Cu2RhNiAl4 (space group Pmm2) by r2SCAN → density of states within about 0.4 eV of the Fermi level 0.302 states/eV per atom
monoclinic InGa3As2P2 (space group Pm, #6), (2+2) SL by PBEsol → density 4.916 g/cm³, mean distance to the nearest neighbour 2.400 Å, lattice constant a 5.657 Å, lattice constant b 3.999 Å, lattice constant c 8.000 Å, β of the conventional cell 90.08 °
tetragonal Ba2F2IBr (space group P4mm, #99), (1+1) SL by HSE06@PBE → computed band gap 5.39 eV
orthorhombic ZnGeAsP (space group I212121, #24), (1+1) SL by PBEsol → mean electron effective mass 0.06 m_e
rhombohedral PbCdSeS (space group R3m, #160) by PBEsol → hole mass (harmonic mean over directions) 0.404 m_e
monoclinic HfZrTi2N2 (space group Pm, #6), (1+1) SL by r2SCAN (remark: doubtful: it includes the strain energy of another functional's geometry) → formation energy -1.39 eV/atom
hexagonal Nb2CN (space group P-6m2, #187), (4+4) SL by r2SCAN → computed band gap 0.00 eV
trigonal Mg6O4SeS (space group P-3m1, #164), (2+2) SL by PBEsol → density of states within about 0.4 eV of the Fermi level 0.044 states/eV per atom
triclinic Cd2Pb2SSeTe2 (space group P1, #1), (2+2) SL by MACE-MPA-0 (machine-learned potential) → volume 30.4 Å³/atom
tetragonal ZrTaCN (space group P4/mmm, #123) by MACE-MPA-0 (machine-learned potential) → volume 11.6 Å³/atom
MoSTe, free-standing 2D crystal, parallel-stacked bilayer, S on top of Te by optB88-vdW → binding energy of the two layers 0.340 J/m²
PtClBr, free-standing 2D crystal, bilayer, parallel stacking, Br over Br by PW91 → computed band gap 0.00 eV